1. CdAlSiAs3 in No. 20, start: r²SCAN: G0W0@r²SCAN min. E_g^dir (G0W0, r2SCAN start) 2.20 eV, r2SCAN-based G0W0 direct–fundamental gap difference 0.07 eV